## sodium cerium holmium sulfide Na4CeHo3S8 (space group R-3m)
r2SCAN shifted to the HSE06 gap results
remark: 4f levels left out
onset of direct absorption at 1 per μm: 3.07 eV
computed onset above band gap: 0.30 eV
onset of direct absorption at 10 per μm: 5.52 eV
direct absorption at 589 nm: 0.00 per μm
efficiency of an ideal solar cell 0.5 μm thick by direct absorption: 3.3 %